{"formula": "free-standing ZrO2 slab (parent phase: polar orthorhombic Pca21, orientation: (100), cation layers: 6)", "case": "polar axis c, 1×2 cell, bare, 1 Y for Zr and 1 interstitial H per 51 Å² cell, dopants in the outermost cation layer", "xc": "PBEsol on r2SCAN+rVV10 geometries", "remark": "not checked against measurements; the doped film is only metastable", "solution energy, taking up bixbyite Y2O3 and H2O and giving off monoclinic ZrO2 [eV per Y]": -1.235, "change in vacuum-level discontinuity on dopant incorporation (surface near the dopants minus remote surface) [eV]": -1.10}